Simulation summary

With RPBE, we obtain for Ti₄N₅ (I4/m) (slab: large) (remark: +0.34 eV on another face) an adsorption energy of H less that of Cl by RPBE of -0.03 eV.